Computed values

monoclinic ordered GeSe₀.₅Te₀.₅ [P2₁/m], isolated sheet, 1L by rev-vdW-DF2 => cleavage energy 0.49 J m⁻²
rhombohedral WSSe [R3m], isolated sheet, 4-layer by PBE+D3(BJ) => cleavage energy 0.69 J m⁻²
monoclinic ordered WTe₁.₅S₀.₅ [Cm], isolated sheet, 1L by r2SCAN+rVV10 => cleavage energy 0.32 J m⁻²
hexagonal boron nitride [P6̄m2], isolated sheet, 4-layer by rVV10 => cleavage energy 0.47 J m⁻²
monoclinic TaMoSe₄ [Cm], isolated sheet, 2-layer by r2SCAN+D3(BJ) => cleavage energy 0.50 J m⁻²
AuI [P42/ncm], sheet, 3 layers by PBE+D3(BJ) => cleavage energy 0.33 J m⁻²
2H-tantalum(IV) sulfide, isolated sheet, 2-layer by PBE+D3(BJ) => cleavage energy 0.59 J m⁻²
hexagonal boron phosphide [P6₃/mmc], isolated sheet, 2-layer by rev-vdW-DF2 => cleavage energy 0.39 J m⁻²
CdI2-type nickel dioxide, isolated sheet, 2-layer by LDA => cleavage energy 0.40 J m⁻²
CdCl2 [P-4m2], sheet, 2 layers by PBEsol+D3(BJ) => cleavage energy 0.38 J m⁻²
InGaSe3 [R3m], sheet, 1 layer by r2SCAN+rVV10 => cleavage energy 0.31 J m⁻²
monoclinic ordered SnS₁.₅Se₀.₅ [Cm], isolated sheet, 1L by PBE+D3(BJ) => cleavage energy 0.33 J m⁻²
trigonal VSeTe [P3̄m1], isolated sheet, 2-layer by PBE+D3(BJ) => cleavage energy 0.60 J m⁻²
orthorhombic vanadium(III) oxybromide [Pmmn], isolated sheet, 2-layer by PBE+D3(BJ) => cleavage energy 0.30 J m⁻²
monoclinic ordered HfSnSe₁.₅S₂.₅ [Cm], isolated sheet, 2-layer by PBE+D3(BJ) => cleavage energy 0.38 J m⁻²
TaSTe [R3m], sheet, 2 layers by PBE+D3(BJ) => cleavage energy 0.65 J m⁻²